Calculated properties

| crystal | space group | functional | result |
|---|---|---|---|
| tetragonal yttrium niobate | #88 | r²SCAN | electrons per atom (filled shells, Y 4d) 1.1; band centre from the valence band top (filled shells, Y 4d) -2.85 eV; electrons per atom (filled shells, Nb 4d) 2.6; band centre from the valence band top (filled shells, Nb 4d) -3.36 eV; electrons per atom (filled shells, O 2p) 4.9; band centre from the valence band top (filled shells, O 2p) -2.10 eV |
| Tc2As3 | #2 | r²SCAN | formation energy -0.32 eV per atom |
| ZnNi2V | #225 | r²SCAN | site moments (V) 0.67 μB; site moments (Ni) 0.26 μB |
| La6GeAs3S2 | #12 | r²SCAN+rVV10 | mean Bader charge (La) 1.64 e; mean Bader charge (Ge) -1.79 e; mean Bader charge (As) -1.71 e; mean Bader charge (S) -1.45 e |